Cu2Ga (space group Pnma)
functional: r²SCAN
field gradient Vzz (Ga): -1.90 ×10²¹ V/m²
field gradient's asymmetry (Ga): 0.93
quadrupole coupling size (Ga): 7.86 MHz
highest NQR line (Ga): 4.46 MHz

chalcopyrite GaAlAs2 (space group I-42d)
functional: r²SCAN
r2SCAN gap without the coupling: 1.79 eV